First-principles data

HSE06 predicts that AlCuCa(100) [Pnma] (7.0 Å thick film) (remark: doubtful) has a density of states within about 0.2 eV of the Fermi level of 0.306 states/eV per atom.
HSEsol gives In₂Au₆Pd(010) [C2/m] (8.2 Å thick film) (remark: doubtful) a density of states within about 0.2 eV of the Fermi level of 0.238 states/eV per atom.
PBEsol predicts that Pd₃Ti [I4/mmm] has a density of states within about 0.2 eV of the Fermi level of 0.541 states/eV per atom and a mean Fermi velocity of 3.458 10⁵ m/s.
mBEEF predicts that Al₂Ti₂Hf(100) [P4/mbm] (7.4 Å thick film) has a density of states within about 0.2 eV of the Fermi level of 1.109 states/eV per atom.
PBEsol gives the (110) surface of ZrRuCoGa [F-43m] (10.8 Å film) a density of states within about 0.2 eV of the Fermi level of 0.578 states/eV per atom.
HSE06 gives PtSrBaGe(11-20) [R3m] (4.4 Å thick film) (remark: doubtful) a density of states within about 0.2 eV of the Fermi level of 0.728 states/eV per atom.
LDA gives GaNiFe₂(100) [I4/mmm] (6.9 Å thick film) a density of states within about 0.2 eV of the Fermi level of 0.983 states/eV per atom, a spin polarisation near the Fermi level of -46.11 % and a largest spin moment on one atom of 2.580 μB.
HSE06 predicts that the (11-20) surface of PdCuSn2 [P-3m1] (6.1 Å film) has a density of states within about 0.2 eV of the Fermi level of 0.334 states/eV per atom.